Calculated properties

According to HISS, (V_O + N) near the interface of amorphous SiO2 with overlying orthorhombic HfO2(100) (located 0.7 Å inside the orthorhombic HfO2 layer from interface 1) (remark: one site in one model; a lower state of another sort isn't counted; the defect moves or rebonds away from this site; includes a wider rearrangement of the stack; its depth differs with its charge; not checked against measurements) has a binding energy (positive if bound) relative to a free N atom (Fermi level at the VBM of orthorhombic HfO2) of 9.16 eV. According to binary-encounter-Bethe (BEB) theory on Hartree-Fock orbitals with an ωB97M-V threshold, gaseous ScF (name: scandium monofluoride) (remark: not checked against measurements; its ionization threshold is unsure; spin-contaminated) has a total electron-impact ionization cross section at 8 eV of 0.815 Å², a total electron-impact ionization cross section at 10 eV of 1.77 Å², a total electron-impact ionization cross section at 12 eV of 2.52 Å², a total electron-impact ionization cross section at 15 eV of 3.30 Å², a total electron-impact ionization cross section at 20 eV of 4.28 Å² and a total electron-impact ionization cross section at 30 eV of 5.36 Å². At the optB88-vdW//rev-vdW-DF2 level, the reaction (CH3)2NNH2* → CH3N(CH2)NH2* + H* on Ru(0001) precovered with 1.3 hfac per nm² (1.59 nm² cell, hfac: hexafluoroacetylacetonate) (remark: the same calculation in rev-vdW-DF2 missed its lab check on clean surfaces' barriers) shows an activation barrier from the adsorbed reactant of 0.67 eV. At the optB88-vdW//rev-vdW-DF2 level, adsorbed SiH2I2 on Si-terminated TaSi2(10-12) carrying 15.7 pre-adsorbed F per nm² (in-plane cell area 1.53 nm²) (remark: the same calculation in rev-vdW-DF2 missed its lab check on clean surfaces; the surface itself rearranges; it may split as it lands; an adsorbed state may be short-lived; the layer has a lower arrangement that the search missed; the search may have missed a lower arrangement of the layer; may include a further rebuilding of the surface; it binds differently on the clean surface) shows a change in adsorption energy from the clean surface (positive if weaker) of 0.44 eV. According to r2SCAN with semicore states, an O atom (bonded to 2 Ga and 1 Zn at 1.82 to 1.98 Å) (the lower in coupling of 2 such) in amorphous phase of In-Ga-Zn-O with 1:4:1 cation stoichiometry (non-defective cell, melt-quench realization 3) (remark: such values missed their lab check; a learned potential made the glass) has a quadrupole coupling C_Q of ¹⁷O of 5.40 MHz. At the G0W0@ωB97X-D3(BJ)//ωB97X-D3(BJ) level, gaseous WF6(NHMe2) (name: (dimethylamine)hexafluorotungsten) (remark: not checked against measurements) shows a binding energy of occupied level 25 (counted from the highest, with levels of like energy grouped) of 37.0 eV. At the r2SCAN on HSE06 geometries level, F on the O site next to Ga on the Hf site (F_O–Ga_Hf) in ordered Hf0.5Zr0.5O2 [#7] (polar orthorhombic phase, Hf and Zr in alternate (001) planes, charge -1, spin 1/2, on the O site with 2 Hf and 1 Zr at a mean 2.11 Å, about C1 symmetry, nucleus: Zr with 7 O at 2.01 to 2.30 Å, 3.45 Å from the atom with the most spin) (remark: this charge is never the stable one; the sign means little, as η is near 1) shows a quadrupole coupling eQVzz/h of ⁹¹Zr of 25.2 MHz. At the HISS level, Sc on the Si site next to a Si vacancy defect (Sc_Si–Vac_Si) in 4H-carborundum (kk configuration on Si sites, total magnetic moment 2 μ_B for q = -1 and 3 μ_B for q = -2, metastable configuration for q = -2) (remark: the same atoms are lower as another defect; the spin is unsure; the pair isn't bound at some charges; this method missed its lab check) shows a transition level above valence band (-1/-2) of 2.13 eV and a transition level below conduction band (-1/-2) of 1.55 eV. At the r²SCAN level, a Ga atom (with a share of the trapped electrons; neighbours O at 1.87, 1.87 and 1.92 Å; nearest metal Ga at 2.33 Å; 2.49 Å from the defect) at interstitial H (charge -1; as a hydroxyl; nearest metals Ga at 2.5 Å, Ga at 2.5 Å, Ga at 2.8 Å, Ga at 2.9 Å and Ga at 3.1 Å) in amorphous Ga2O3 (a-Ga2O3) (remark: such values missed their lab check; a learned potential made the glass; metals trap two of the electrons) shows a quadrupole coupling C_Q of ⁷¹Ga of -24.0 MHz and a field-gradient asymmetry η of 0.38. At the ωB97M-V/SMD//B3LYP-D4 with 12 explicit outer waters plus a DLPNO-CCSD(T) correction found without them level, the aqueous equilibrium [Sc(C3H2O4)(H2O)4]⁺ + H2O ⇌ [Sc(C3H2O4)(OH)(H2O)4] + H⁺ (ligand, in any protonation state: malonate) (remark: the same calculation in ωB97M-V/SMD missed its lab check; the method's mean absolute error on like measurements is 1.9 log units) shows a pKa at 25 °C of 8.3. At the DD-PBE0 on HSE06 geometries level, N on the O site next to N on the O site (N_O–N_O) in theta-aluminium oxide (charge -1, spin 1/2, on the O site with 3 Al at a mean 1.79 Å and the O site with 3 Al at a mean 1.79 Å, about C2h symmetry, nucleus: O with 3 Al at 1.75 to 1.87 Å, 3.04 Å from the atom with the most spin, mean of 2 alike) (remark: this charge is never the stable one) shows an isotropic ¹⁷O hyperfine coupling a of -2.55 MHz, an axial ¹⁷O hyperfine coupling b (A∥ = a + 2b) of -1.53 MHz, a quadrupole coupling eQVzz/h of ¹⁷O of 4.00 MHz and a net spin on the atom (in its Voronoi cell) of 0.010 electrons. According to PBEsol ΔSCF on r2SCAN geometries, N on the O site next to Sr on the Hf site (N_O–Sr_Hf) in m-hafnium dioxide (charge +3, on the O site with 3 Hf at 2.04 to 2.14 Å, atom: O with 1 N at 1.27 Å, 2 Hf at 2.24 to 2.63 Å and 1 Sr at 2.40 Å, 1.3 Å from the defect) (remark: such values missed their lab check; less sure, as charge may have moved towards the hole) has a core-level O 1s binding-energy shift (relative to the same site in the perfect crystal) of 4.29 eV and a core-level O 1s binding-energy shift (relative to the mean over O's sites in the perfect crystal) of 4.05 eV. According to RPBE//rev-vdW-DF2, SiH4* → SiH3* + H* on F-precovered, Si-terminated tetragonal MoSi2(112) (16.9 F/nm²) (in-plane cell area 1.24 nm²) (remark: the surface itself rearranges; the layer rearranges into a higher form than its reference, and a lower one may exist; the layer has a lower arrangement that the search missed; may include a further rebuilding of the surface) has a reverse activation barrier from the separately adsorbed products of 1.32 eV. According to GGA-PBEsol, Pca2₁ HfO2 with 12.5% La on cation sites and compensating vacancies on 3.12% of O sites, dopants filling adjacent cation planes perpendicular to the b axis in turn (mechanically free, Hf28La4O62 cell, lowest of the unconstrained pathways found for reversing the polarization of 32 formula units) (remark: not checked against measurements) has a switching barrier of 48.4 meV per formula unit. At the r²SCAN level, N on S's site next to Ta on W's site in 2H-WS2 [P63/mmc] (2H polytype, at the measured lattice, charge 0, Cs symmetry, local vibrational mode: the 2nd highest of 4, mainly a stretch of Ta-N) shows an isotope shift of the harmonic wavenumber (¹⁵N in place of ¹⁴N at the defect's N) of -19.4 cm-1. According to r2SCAN+rVV10, the reaction N(g) → N(surface) on N/Mo(211) with 12.4 N atoms nm⁻² adsorbed on the originally clean surface (surface area of 0.97 nm² per cell) (remark: this method missed its lab check; a rebuilt layer, which a real surface needn't reach; r2SCAN+rVV10's magnetism here may be an artefact) has a mean reaction energy (from zero up to this coverage) of -6.39 eV.